First-principles data

We ran r2SCAN+D3(BJ) on ZrTeHCl (space group R3m) and found that its atomic volume is 20 Å³ per atom. When AuGaTe2 (space group P1) (+1% biaxial strain in the (001) plane, other dimensions held) is calculated with r2SCAN+D3(BJ), the softest optical mode frequency at q = 0 (negative if unstable) is 27.63 cm-1. When Cu3HfS4 (space group I-42m, tetragonal) (constrained to the TiCu3S4 lattice) is calculated with optB88-vdW, the density of states N(E) averaged over approximately EF ± 0.2 eV is 1.031 states/eV per atom. We ran DFT-r2SCAN on TiSe (space group P-6m2, hexagonal) and found that its ΘD (elastic) is 479.4 K. When Sr2IrRuFe2Ge4 (space group C222) is calculated with BEEF-vdW, the E_f is -0.4 eV/atom. When Ba2ZrPbO6 (space group Fm-3m) is calculated with LDA (VWN) (remark: doubtful: it includes the strain energy of another functional's geometry), the enthalpy of mixing ΔH_mix from the Pm-3m end members BaZrO3 and BaPbO3 is -21.69 meV atom⁻¹. We ran HISS on Hf4AuSiC2 (space group P-6m2) and found that its calculated bandgap energy is 0.0 eV. When Ga5InPAs5 (space group P3m1, trigonal) is calculated with DFT-PBEsol, the softest optical mode frequency at q = 0 (negative if unstable) is 33.53 cm-1, the lattice thermal conductivity (κxx + κyy + κzz)/3 at 300 K is 14.81 W/mK, the κL perpendicular to c at 300 K is 17.26 W/mK and the average lattice thermal conductivity of the isotopically pure crystal at 300 K is 14.99 W/mK. When LiAgSrSi2 (space group I-4m2, tetragonal) is calculated with r2SCAN+SOC, the E_f is -0.4 eV/atom. We ran r2SCAN+D3(BJ) on BaSe3 (space group Aea2, orthorhombic) and found that its CBM effective mass is 0.63 m_0. When BaCu2GeSe4 (space group I222) is calculated with rev-vdW-DF2, the atomic volume is 26 Å³ per atom. We ran PET-OMat-S (machine-learned potential) on NiMn3 (space group Pm-3m, cubic) and found that its E_f is -0.1 eV/atom.